We ran r2SCAN+rVV10 on MnTi5Te10 (P-1) and found that its log moment slope with log volume is 2.01 and its hydrostatic bulk modulus is 35.8 GPa.
We ran HSE06 on C11H19N3O6 (#2) and found that its computed band gap is 4.68 eV.